Calculations on Cr4Ga [No. 87] with SevenNet-l3i5 (machine-learned potential) yield a bulk elastic modulus of 171 GPa. With PET-OMat-S (machine-learned potential), we obtain for V2In [No. 139] a bulk elastic modulus of 127 GPa. With PET-OMat-S (machine-learned potential), we obtain for TiNi3Si4 [No. 26] a bulk elastic modulus of 150 GPa. With rVV10, we obtain for ordered SnTe0.25S1.75 [No. 42] a bulk elastic modulus of 30 GPa. With MACE-MPA-0 (machine-learned potential), we obtain for Sr2CaPbSe4 [No. 10] a bulk elastic modulus of 44 GPa. With PBEsol, we obtain for SrZrSb2O8 [No. 65] a bulk elastic modulus of 161 GPa. Calculations on Ag5Sn [No. 155] with r2SCAN yield a bulk elastic modulus of 94 GPa. With PBEsol, we obtain for platinum diselenide (PtSe2) [No. 205] a bulk elastic modulus of 130 GPa. Calculations on ordered Sr0.5Ca0.5Mg3 [No. 123] with PET-OMat-S (machine-learned potential) yield a bulk elastic modulus of 29 GPa. With rVV10, we obtain for V2Sn3S10 [No. 12] a bulk elastic modulus of 39 GPa. With PET-OMAD-S (machine-learned potential), we obtain for WRh3 [No. 221] a bulk elastic modulus of 295 GPa. With PET-OMat-S (machine-learned potential), we obtain for Ir2Co4Pt [No. 44] a bulk elastic modulus of 128 GPa. Calculations on In6Ga2Te3Se3S2 [Cm] with MACE-MPA-0+D3(BJ) (machine-learned potential) yield a bulk elastic modulus of 26 GPa. Calculations on HgBiAs [No. 160] with PET-OMAD-S (machine-learned potential) yield a bulk elastic modulus of 25 GPa. Calculations on LaSeO3F [No. 2] with PBEsol yield a bulk elastic modulus of 38 GPa. With SevenNet-l3i5 (machine-learned potential), we obtain for YCo2Zn [No. 160] a bulk elastic modulus of 108 GPa.